Computed values

At the DFT-r2SCAN level, LiNbO3 in R3c (at 12 GPa) (remark: doubtful: it includes the strain energy of another functional's geometry) shows an enthalpy relative to the R-3c structure of -47.87 meV/atom.
According to r2SCAN+rVV10, orthorhombic W3Al in Immm, No. 71 has a density of states within about 0.2 eV of the Fermi level of 0.609 states/eV per atom and a mean Fermi velocity of 4.271 10⁵ m/s.
According to DFT-PBEsol, trigonal RhCo in P3m1, No. 156 (+1.2% equibiaxial strain in (0001)) has a lattice constant a of 2.634 Å, a lattice constant c of 8.208 Å, a density of 10.90 g/cm³, a mean distance to the nearest neighbour of 2.484 Å, a shortest distance from Co to its first shell of neighbours of 2.409 Å and a longest distance from Co to its first shell of neighbours of 2.634 Å.
According to DFT-r2SCAN, orthorhombic HfNbTi2O8 in Pmmm, No. 47 (-1% equibiaxial strain in (001)) has a density of states within about 0.4 eV of the Fermi level of 0.359 states/eV per atom, an energy relative to the unstrained cell of 4.348 meV/atom and a mean in-plane stress, positive in tension of -5.971 GPa.
At the GFN1-xTB (tight binding) level, rhombohedral ordered Ge0.125Si0.875 in R3m, No. 160 (-1.5% equibiaxial strain in (0001)) shows a volume of 21.8 Å³/atom.
According to HSE06@PBE, monoclinic ordered Ag2Se0.5Te0.5 in Pc, No. 7 has a computed band gap of 0.21 eV.
According to DFT-PBE, Ge2Sb2S5 in Cm has a mean distance from the S site to its first shell of neighbours of 2.801 Å.
At the DFT-PBE level, tetragonal RuCoSnAl in P4mm, No. 99 shows a volume of 14.4 Å³/atom.
At the PBE+D3(BJ) level, tetragonal BaBiS2F in P4/nmm, No. 129 shows a lowest optical phonon at the zone centre (negative if imaginary) of -95.97 cm⁻¹.
At the DFT-PBEsol level, a sheet of CrPSe4 shows an electron affinity of 5.08 eV.
At the DFT-PBEsol level, orthorhombic ordered Ge0.8Si0.2 in Imma, No. 74 shows a longest distance from Si to its first shell of neighbours of 2.413 Å.
According to DFT-PBE, tetragonal Na2Re2AsP in P4mm, No. 99 has a density of states within about 0.2 eV of the Fermi level of 0.500 states/eV per atom.
At the DFT-PBEsol level, tetragonal Fe2NiB in I-4, No. 82 shows a lattice constant a of 8.402 Å, a lattice constant c of 4.145 Å, a density of 8.226 g/cm³, a mean distance to the nearest neighbour of 2.092 Å, a shortest distance from Ni to its first shell of neighbours of 2.063 Å and a longest distance from Ni to its first shell of neighbours of 2.640 Å.
At the DFT-PBEsol level, tetragonal PbSrTi2O6 in P4mm, No. 99 (+1.5% uniaxial strain parallel to [110]) shows a mean transverse strain of -0.485 %.
At the MACE-MPA-0 (machine-learned potential) level, GeSb2S4 in I-4m2 (remark: without LO-TO splitting) shows a top optical phonon of 225 cm-1.
At the DFT-PBE level, trigonal InGaAlAs3 in P3m1, No. 156 (+0.75% uniaxial strain parallel to [11-20]) shows a computed band gap of 0.00 eV.